Computed values

With HSE03, we obtain for the TlIn4I5 (100) surface [Immm, #71] (4.8 Å thick film) a theoretical band gap of 3.16 eV. With GAM, we obtain for ordered Hg0.5Zn0.5S [Cm, #8] (remark: doubtful: it includes the strain energy of another functional's geometry) a formation energy of -0.29 eV per atom. With PBEsol, we obtain for the RbSr2TaO5 (100) surface [Immm, #71] (8.0 Å thick film) a theoretical smallest direct gap of 2.508 eV. With PBEsol+DMFT, we obtain for RuAgO4 [C2/c, #15] a largest lasting moment of a d shell in the paramagnet of 0.257 μB and a largest instantaneous moment of a d shell of 1.677 μB. With optPBE-vdW, we obtain for SrIrSi [P4/nmm] a density of states within about 0.4 eV of the Fermi level of 0.489 states/eV per atom. With SOGGA, we obtain for the point defect Ba_La in Rb3LaCl6 [R-3, #148] (site fraction 1/4) (remark: doubtful: it includes the strain energy of another functional's geometry) a substitution energy of 3.62 eV. Calculations on the ordered CaIrGa0.5Al0.5 (001) surface [C2/c, #15] (8.3 Å thick film) with r2SCAN+D3(BJ)+SOC yield a work function of 3.54 eV. Calculations on the (110) surface of tetrataenite (FeNi) (10.5 Å thick film) with LDA yield a density of states within about 0.2 eV of the Fermi level of 0.945 states/eV per atom and a largest spin moment on one atom of 2.871 μB. Calculations on the neutral point defect Va_La (18-fold site) in LaPdNi3B [P6/mmm, #191] (36-atom simulation cell) with r2SCAN yield a mean outward shift of the defect site's first shell of neighbours of -0.033 Å and a largest shift of a host atom of 0.409 Å. With r2SCAN+D3(BJ)-ATM, we obtain for the TiRh5Ga4 (110) surface [P4/mmm, #123] (8.3 Å thick film) a surface energy of 1.81 J/m². With r2SCAN, we obtain for Nb substituting for Ta in TaNi3 [Pm-3n] (1 in 8) a substitution energy of 0.21 eV. Calculations on ordered Mg0.25Zn0.75Se0.5Te0.5 [Cm, #8] with r2SCAN-L (remark: doubtful: it includes the strain energy of another functional's geometry) yield a formation energy of -0.74 eV per atom.